First-principles data

| formula | space group | system | functional | remark | substitution energy [eV] |
|---|---|---|---|---|---|
| chalcopyrite AgInS2 | I-42d, #122 | Pb_In center, on 1 of 8 sublattice sites | PET-OMAD-S+D3(BJ) (machine-learned potential) | - | 1.3 |
| ThFe2Ge2 | I4/mmm | In substituting for Ge, 1 in 10 | r2SCAN | - | 1.9 |
| monoclinic LiSn2BiSe4 | P2/m, #10 | Zn_Bi center, on 1 of 4 sublattice sites | r2SCAN | doubtful | 0.0 |
| orthorhombic CaAg2In5 | Immm, #71 | Cu_Ag center, on 1 of 6 sublattice sites | PET-MAD-S 1.6 (machine-learned potential) | - | 0.1 |
| Ca2YCu2 | P4/mbm | Co substituting for Cu, 1 in 12 | r2SCAN+rVV10 | doubtful | 1.0 |
| monoclinic AsOF | P21/c, #14 | P_As center, on 1 of 8 sublattice sites | LDA | doubtful: it includes the strain energy of another functional's geometry | -1.2 |
| monoclinic Ga4TeS3 | Cm, #8 | P_S center (site 1 of 3), on 1 of 12 sublattice sites | r2SCAN+D3(BJ) | - | 1.7 |
| triclinic MgSc3N | P1, #1 | O_N center (site 2 of 2), on 1 of 6 sublattice sites | HSE06 | - | -2.0 |
| hexagonal Hf2Pt3Ni3 | P63/mmc, #194 | Y_Hf center (site 2 of 2), on 1 of 12 sublattice sites | PBEsol | - | 0.5 |
| cubic Cr23C6 | Fm-3m, #225 | Mo_Cr center (3-fold site), on 1 of 23 sublattice sites | PBEsol | - | 0.8 |
| PtCu3 | Pm-3m | Sc substituting for Pt, 1 in 8 | MACE-MPA-0 (machine-learned potential) | - | -0.1 |
| tetragonal Ca3Cu2 | P4/mbm, #127 | Zn_Cu center, on 1 of 12 sublattice sites | PBEsol | - | -0.3 |